First-principles data

oxygen vacancy (V_O) in amorphous indium gallium zinc oxide with In:Ga:Zn = 2:3:1, no. of sampled sites that can trap electrons: 32, Fermi level position: CBM; DD-PBE0 (remark: a learned potential made the glass; not checked against measurements); share of sites whose stable charge is 0 84 %; share of sites whose stable charge is +2 16 %
amorphous indium gallium zinc oxide with an atomic ratio of In:Ga:Zn = 2:1:2, O atom (of those within 4 Å) whose 1s level changes most at an O vacancy (charge 0); r²SCAN with a full core hole (remark: such values missed their lab check; a learned potential made the glass; some sites may ionize in a larger cell); onset of the O K-edge absorption (where the cross-section reaches 0.25 Mb, with 1 eV broadening, calibrated to ZnO's measured peak, mean over 16 sites) 531.86 eV; onset of the O K-edge absorption (where the cross-section reaches 0.25 Mb, with 1 eV broadening, calibrated to ZnO's measured peak, lowest of 16 sites) 531.05 eV; onset of the O K-edge absorption (where the cross-section reaches 0.25 Mb, with 1 eV broadening, calibrated to ZnO's measured peak, highest of 16 sites) 532.45 eV; scatter (1σ) of the onset of the O K-edge absorption (over 16 sites) 0.52 eV; onset of the O K-edge absorption (where the cross-section reaches 0.25 Mb, with 1 eV broadening, calibrated to ZnO's measured peak, mean over the 4 sites where it's bonded to 2 Ga and 1 Zn) 532.42 eV; onset of the O K-edge absorption (where the cross-section reaches 0.25 Mb, with 1 eV broadening, calibrated to ZnO's measured peak, mean over the 4 sites where it's bonded to 2 In and 2 Zn) 531.58 eV
ZrSiO4 (I41/amd), migration of the hydrogen interstitial, path: the lowest for long-range travel along one line, charge +1; PBEsol (remark: not checked against measurements); migration barrier 0.29 eV; migration volume (positive if pressure raises the barrier) 0.2 Å³; slope of the migration barrier with tensile biaxial strain in the (001) plane 6 meV/%; slope of the migration barrier with tensile strain under uniaxial stress along [100] (minimum over orientations) 2 meV/%; slope of the migration barrier with tensile strain under uniaxial stress along [100] (maximum over orientations) 3 meV/%
zinc blende BN, indium incorporated on the boron sublattice (InB), electrically neutral, 1x10^20 defects/cc; HSE06 (partly with r²SCAN force constants) + T-matrix and Boltzmann transport (remark: the same calculation in r2SCAN missed its lab check; from a small supercell, whose images affect the defect strongly); mean phonon-defect scattering rate from the force-constant change alone (3 THz) 0.17 ns⁻¹; mean phonon-defect scattering rate from the force-constant change alone (4 THz) 0.56 ns⁻¹; mean phonon-defect scattering rate from the force-constant change alone (6 THz) 3.6 ns⁻¹; mean phonon-defect scattering rate from the force-constant change alone (8 THz) 17 ns⁻¹; mean phonon-defect scattering rate from the force-constant change alone (12 THz) 200 ns⁻¹; mean phonon-defect scattering rate from the force-constant change alone (16 THz) 130 ns⁻¹
AlH2(N(CH3)2) on the Al-termination of Al3Ta(110); optB88-vdW//rev-vdW-DF2 (remark: the same calculation in rev-vdW-DF2 missed its lab check on binding energies); harmonic free energy of adsorption at 10 Pa (200 °C) -1.02 eV; harmonic free energy of adsorption at 10 Pa (300 °C) -0.74 eV; harmonic free energy of adsorption at 10 Pa (400 °C) -0.46 eV
reaction Ru(Me-amd)2(CO)2* → Ru(Me-amd)2(CO)* + CO* on Ru(0001) precovered with 10.1 H per nm², 1.59 nm² cell, Me-amd: N,N'-dimethylacetamidinate; optB88-vdW//rev-vdW-DF2 (remark: the same calculation in rev-vdW-DF2 missed its lab check on clean surfaces' barriers; the search may have missed a lower arrangement of the layer; it binds differently on the clean surface); energy of the transition state less that on the clean surface, both relative to the gas 0.44 eV
SiCl_ad on the mixed Co–Si termination of CoSi(100) already covered by Si adatoms at an areal density of 16.2 nm⁻², 1.17 nm² surface supercell; rev-vdW-DF2 (remark: the surface itself rearranges; the layer rearranges into a lower form than its reference; an adsorbed state may be short-lived; the layer is metastable); shortest bond from adsorbate Si to surface Si 2.36 Å; Si-Cl bond length within the adsorbate 2.09 Å
Cl at the Ru(0001)/Si-terminated 3C-SiC(111) coincidence interface, minimum-energy site, areal solute density 1/0.76 nm⁻², commensurate 4:3 surface cells, θ = 30°, ε(SiC) = 1.4%, 1.4%; r2SCAN (remark: an idealized interface, with no sites tried inside the SiC); shortest Cl-Si distance from the solute 2.15 Å; shortest Cl-Ru distance from the solute 2.36 Å; Bader charge of the Cl solute -0.75 e; Hirshfeld magnetic moment of the Cl solute 0.00 μB; Voronoi volume of the Cl solute 15.9 Å³